crystal	symmetry	system	theory	remark	result
adsorbate-free InP(110)	-	gain peak (mostly the C-H stretch of CH3 bonded to N) in the infrared difference spectrum (after less before, reacting groups only, field normal to the surface, 20 cm-1 line width) of the step SiMe3(NMe2) → SiMe3* + NMe2*, 1.5 nm² cell	r²SCAN+rVV10	not checked against measurements; the product may have lower forms	gain in integrated IR intensity per cell, taken as that of one line of matching height 17 km/mol
second transition state in the aqueous cleavage of the Si-N bond of Si(OSi(OH)3)(OH)2-NHSiH3 (a cluster model of nitride with silica on it) by H2F3⁻	-	3 further explicit waters, etchant at 1 mol/L, associative path; at this point: Si-N breaks	B3LYP-D4/C-PCM	-	Si–N_LG distance (LG: leaving group) 2.490 Å; imag. freq. (abs. value) 123 cm^-1
amorphous In-Ga-Zn-O (In:Ga:Zn = 3:2:1)	-	O atom (bonded to 2 In and 1 Ga; 2.97 Å from the defect) at an O vacancy holding one H (charge -1; as H on metal; the missing O was bonded to 1 In, 1 Ga and 2 Zn; nearest metals Ga at 1.8 Å, Zn at 2.1 Å, In at 2.4 Å, Zn at 2.7 Å and Ga at 3.2 Å)	LAK on r²SCAN geometries	such values missed their lab check; a learned potential made the glass; it may ionize in a larger cell; metals trap two of the electrons, and in HSE06 such forms are almost never as stable as charge +1; the sign means little, as η is near 1	C_Q(¹⁷O) 4.18 MHz
alpha-quartz silica	-	H interstitial defect adjacent to S substituting for O (H_i–S_O), net spin 0 μB at charge +1 and 1 μB at charge 0, in a metastable form at charge 0	HSE06 + one-dimensional multiphonon theory	one charge is never the lowest (negative U); one vibration describes it poorly; from an extrapolated curve; such values missed their lab check badly, and real capture can be far faster	direct nonradiative multiphonon electron capture cross section at room temperature, initial charge state +1 3.4e-14 cm²; direct nonradiative multiphonon electron capture cross section at T = 150 K, initial charge state +1 6.9e-14 cm²; direct nonradiative multiphonon electron capture cross section at T = 450 K, initial charge state +1 2.2e-14 cm²; nonradiative electron capture coefficient at room temperature, direct multiphonon emission, for a center initially in charge state +1 5.7e-07 cm³/s; activation energy of the electron capture cross-section near 300 K, charge state +1 -0.03 eV
cubic magnesium oxide	Fm-3m, cubic	Mg vacancy defect adjacent to B substituting for Mg (Vac_Mg–B_Mg), charge 0, spin 1/2, about Cs symmetry, nucleus: O with 6 Mg at 2.08 to 2.14 Å, 2.93 Å from the atom with the most spin, mean of 2 alike	PBEsol on HSE06 geometries	HSE06, which gave the structure, may spread the hole too far	¹⁷O isotropic hyperfine coupling constant -0.97 MHz; ¹⁷O dipolar hyperfine coupling T (A∥ = a_iso + 2T) -5.32 MHz; CQ(¹⁷O) -0.58 MHz; Voronoi spin population of the atom 0.033 electrons
amorphous In-Ga-Zn-O (In:Ga:Zn = 1:3:6)	-	O atom (neighbours Ga at 1.85 Å (which has 3 O), Zn at 2.02 Å (6 O), Zn at 2.17 Å (4 O), In at 2.25 Å (5 O); 2.42 Å from the defect) at an O vacancy with one H 2.8 Å away (charge 0; as H on metal; the missing O was bonded to 2 In, 1 Ga and 1 Zn; the metals nearest to the vacant site are In at 1.2 Å, Zn at 1.9 Å, Ga at 2.5 Å, In at 3.2 Å and Zn at 3.4 Å)	HSE06 on r²SCAN geometries	a learned potential made the glass; it may ionize in a larger cell; this form is never the stable one in HSE06	s-orbital spin population in the atom's PAW sphere 0.006 electrons; p spin population ρp inside the atom's PAW sphere 0.037 electrons
tetragonal hafnium silicate	I41/amd, tetragonal	Si-on-Hf antisite defect adjacent to N substituting for O (Si_Hf–N_O), charge -2, spin 1/2, about C1 symmetry, nucleus: Hf with 7 O at 2.12 to 2.29 Å and 1 N at 2.15 Å, 3.05 Å from the atom with the most spin	PBEsol on HSE06 geometries	the isotropic part lacks core polarization	A_iso(¹⁷⁷Hf) 10.4 MHz; axial part (A∥ − A_iso)/2 of the ¹⁷⁷Hf hyperfine tensor -0.26 MHz
antipolar orthorhombic Pbca ZrO2 with 3.12% uncompensated O vacancies on the O sites	-	clamped to the polar phase's (001) plane at 0% biaxial strain, in its own lowest orientation, Zr32O62 cell	r²SCAN+rVV10	not checked against measurements	relative energy (polar Pca2_1 film = 0) -16.0 meV per formula unit